InAl3C3 in #187 ([1-100] axis strained uniaxially by +1.5%) was studied in GGA-PBEsol, where its density of states within about 0.2 eV of the Fermi energy equals 0.263 states/eV per atom, its strain energy per atom equals 1.281 meV atom⁻¹ and its uniaxial stress σ (positive in tension) equals 2.082 GPa.
Within GGA-PBE, Ti3Sn in Cmcm is found to have a density of states within about 0.2 eV of the Fermi energy of 0.994 states/eV per atom.
Ni2AlAs in #31 was studied in GGA-PBE, where its density of states within about 0.2 eV of the Fermi energy equals 0.315 states/eV per atom.
Within optB88-vdW, Pt3Se2Te4 in #12 (C2/m-ordered, unlike-pair fraction 44%) is found to have a density of states within about 0.2 eV of the Fermi energy of 0.338 states/eV per atom.
Within DFT-LDA, GaAlNSb in #160 is found to have a density of states within about 0.2 eV of the Fermi energy of 0.191 states/eV per atom.
Within r2SCAN meta-GGA, FePtNi2 in #216 (remark: doubtful: a missing or small moment may come from starting with too little spin, or none) is found to have a density of states within about 0.2 eV of the Fermi energy of 2.225 states/eV per atom and an average electron speed at the Fermi level of 1.691 10⁵ m/s.
Ni6GaAl in #123 was studied in r2SCAN meta-GGA, where its density of states within about 0.2 eV of the Fermi energy equals 0.579 states/eV per atom, its spin polarization P close to the Fermi level equals -62.29 % and its highest spin magnetic moment among all atomic sites equals 0.337 μ_B.
Within GGA-PBEsol, anti-NiAs-type niobium nitride (biaxially strained by +1.6% in the (0001) plane, cell otherwise fixed) is found to have a density of states within about 0.2 eV of the Fermi energy of 0.219 states/eV per atom, an average electron speed at the Fermi level of 4.725 10⁵ m/s, a strain energy per atom of 13.61 meV atom⁻¹ and a ⟨σ∥⟩ (tension positive) of 12.51 GPa.
Within GGA-PBE, PbZnTe2 in #166 (same cell size and shape as CdZnTe2) is found to have a density of states within about 0.2 eV of the Fermi energy of 0.212 states/eV per atom and an average electron speed at the Fermi level of 6.418 10⁵ m/s.
Within GGA-PBEsol, Mg4VN4 in #215 (under biaxial strain of +1.2% in the (110) plane) is found to have a density of states within about 0.2 eV of the Fermi energy of 0.337 states/eV per atom, a spin polarization P close to the Fermi level of 99.42 %, a highest spin magnetic moment among all atomic sites of 0.984 μ_B, a strain energy per atom of 2.697 meV atom⁻¹ and a ⟨σ∥⟩ (tension positive) of 3.039 GPa.
Within r2SCAN meta-GGA, NbNF in #65 is found to have a density of states within about 0.2 eV of the Fermi energy of 0.461 states/eV per atom.
Within GGA-PBEsol, IrCoNi2Si4 in #6 (under biaxial strain of -3% in the (001) plane) is found to have a density of states within about 0.2 eV of the Fermi energy of 0.344 states/eV per atom, a strain energy per atom of 24.71 meV atom⁻¹ and a ⟨σ∥⟩ (tension positive) of -10.78 GPa.